1. ZrSn4S10 [C2/m, #12], two-dimensional crystal, 1L: r²SCAN+D3(BJ)-ATM calculated smallest direct gap 1.714 eV
2. (110) Ca2Ti2SnO8 surface [C2/m, #12], 10.5-Å-thick slab: TASK calculated smallest direct gap 4.072 eV
3. Cd2HgS2Se [Cmc21, #36]: vdW-DF3-opt2 calculated smallest direct gap 0.217 eV
4. (11-20) RbCaCO3F surface [P-6m2, #187], 7.7-Å-thick slab: DFT-HSE06 calculated smallest direct gap 5.222 eV
5. (010) Cu2ZnSiSSe3 surface [Cm, #8], 7.7-Å-thick slab: r²SCAN+rVV10 calculated smallest direct gap 1.690 eV
6. Pb5Se3Te2 [Immm, #71]: HISS+SOC calculated smallest direct gap 0.180 eV
7. Sc2S2Te [Immm, #71]: DFT-HSE06 calculated smallest direct gap 2.195 eV
8. (11-20) Hg2Zn3Se2Te3 surface [R3m, #160], 8.6-Å-thick slab: HISS calculated smallest direct gap 2.102 eV